Task: estimate the DFT-r2SCAN result for O6 Ti2 Zr1 (No. 1).
Answer: mean Bader charge on zirconium atoms 2.70 e, mean Bader charge on titanium atoms 2.37 e and mean Bader charge on oxygen atoms -1.24 e

Task: estimate the DFT-r2SCAN result for Ga5 Ni3 Sc2 (No. 36).
Answer: mean Bader charge on scandium atoms 1.55 e, mean Bader charge on nickel atoms -0.84 e and mean Bader charge on gallium atoms -0.12 e

Task: estimate the DFT-r2SCAN result for Ca1 Ga1 In6 (No. 123).
Answer: mean Bader charge on calcium atoms 1.32 e, mean Bader charge on indium atoms -0.20 e and mean Bader charge on gallium atoms -0.14 e

Q: What does r²SCAN+rVV10 give for Cu1 La3 Se7 Si1 (No. 173)?
A: The mean Bader charge on lanthanum atoms is 1.85 e, the mean Bader charge on copper atoms is 0.29 e, the mean Bader charge on silicon atoms is 2.25 e and the mean Bader charge on selenium atoms is -1.16 e.

Task: estimate the DFT-r2SCAN result for BiPd2O4 (P-1).
Answer: mean Bader charge on bismuth atoms 1.92 e, mean Bader charge on palladium atoms 1.04 e and mean Bader charge on oxygen atoms -1.00 e

Q: What does r²SCAN+rVV10 give for La2PdTe3 (Pnma)?
A: The mean Bader charge on lanthanum atoms is 1.69 e, the mean Bader charge on palladium atoms is -0.54 e and the mean Bader charge on tellurium atoms is -0.95 e.

Q: What does r²SCAN+U give for Ba2 Cr7 Ga2 O22 Sn2 Zn2 (No. 164)?
A: The mean Bader charge on barium atoms is 1.63 e, the mean Bader charge on zinc atoms is 1.35 e, the mean Bader charge on gallium atoms is 1.90 e, the mean Bader charge on chromium atoms is 1.89 e, the mean Bader charge on tin atoms is 2.58 e and the mean Bader charge on oxygen atoms is -1.28 e.

Task: estimate the r²SCAN+U+rVV10 result for Cl6 Co1 Zn2 (No. 15).
Answer: mean Bader charge on zinc atoms 1.18 e, mean Bader charge on cobalt atoms 1.25 e and mean Bader charge on chlorine atoms -0.60 e

Q: What does DFT-r2SCAN give for As2 Ca1 Zr1 (No. 160)?
A: The mean Bader charge on calcium atoms is 1.41 e, the mean Bader charge on zirconium atoms is 1.82 e and the mean Bader charge on arsenic atoms is -1.62 e.

Task: estimate the DFT-r2SCAN result for Ga1 In4 Mg4 (No. 139).
Answer: mean Bader charge on magnesium atoms 1.39 e, mean Bader charge on indium atoms -1.08 e and mean Bader charge on gallium atoms -1.24 e

Task: estimate the DFT-r2SCAN result for beta-Li₂SO₄.
Answer: mean Bader charge on lithium atoms 0.91 e, mean Bader charge on sulfur atoms 4.11 e and mean Bader charge on oxygen atoms -1.48 e

Task: estimate the DFT-r2SCAN result for K2NaAlH6 (Fm-3m).
Answer: mean Bader charge on potassium atoms 0.80 e, mean Bader charge on sodium atoms 0.82 e, mean Bader charge on aluminum atoms 2.35 e and mean Bader charge on hydrogen atoms -0.80 e